First-principles data

At the r2SCAN+rVV10 level, Ba2GaTeS5 (space group No. 36) shows a density of states at the Fermi level with spin-orbit coupling of 0.06 per eV per atom. According to DFT (r2SCAN), Co3RhPt12 (space group P4/mmm) has a density of states at the Fermi level with spin-orbit coupling of 1.01 per eV per atom and an E_coh (SOC) of 5.15 eV per atom. At the r2SCAN+rVV10 level, BaAg2SbSe4 (space group No. 23) shows a density of states at the Fermi level with spin-orbit coupling of 0.20 per eV per atom. At the DFT (r2SCAN) level, ordered Hf0.25Zr0.5Ti0.25 (space group No. 119) shows a density of states at the Fermi level with spin-orbit coupling of 1.35 per eV per atom and an E_coh (SOC) of 5.36 eV per atom. At the DFT (r2SCAN) level, Tl2Ba2AgO6 (space group No. 12) shows a density of states at the Fermi level with spin-orbit coupling of 0.13 per eV per atom. At the DFT (r2SCAN) level, La5Au2Bi (space group No. 140) shows a density of states at the Fermi level with spin-orbit coupling of 0.92 per eV per atom. According to DFT (r2SCAN), ordered ScHf0.5Ti0.5N2 (space group No. 10) has a density of states at the Fermi level with spin-orbit coupling of 0.28 per eV per atom and an E_coh (SOC) of 6.81 eV per atom. At the r2SCAN+U level, CuAsTeO6 (space group No. 163) shows a density of states at the Fermi level with spin-orbit coupling of 0.03 per eV per atom. According to DFT (r2SCAN), Ba2AlNpS6 (space group No. 225) has a density of states at the Fermi level with spin-orbit coupling of 0.20 per eV per atom. At the DFT (r2SCAN) level, La5Ga2Sn5 (space group No. 12) shows a density of states at the Fermi level with spin-orbit coupling of 0.47 per eV per atom. At the DFT (r2SCAN) level, MgPd4Au (space group No. 65) shows a density of states at the Fermi level with spin-orbit coupling of 0.59 per eV per atom. At the DFT (r2SCAN) level, Y2IrSn (space group No. 123) shows a density of states at the Fermi level with spin-orbit coupling of 0.64 per eV per atom. At the DFT (r2SCAN) level, K3ZrIr2O9 (space group P63/mmc) shows a density of states at the Fermi level with spin-orbit coupling of 0.33 per eV per atom and an E_coh (SOC) of 4.89 eV per atom. According to DFT (r2SCAN), Pd4Pt5Ag2 (space group No. 12) has a density of states at the Fermi level with spin-orbit coupling of 1.07 per eV per atom. At the r2SCAN+rVV10 level, Ba3Sn4Bi4 (space group No. 71) shows a density of states at the Fermi level with spin-orbit coupling of 0.39 per eV per atom. According to DFT (r2SCAN), Fe4Au (space group No. 87) has a density of states at the Fermi level with spin-orbit coupling of 0.57 per eV per atom.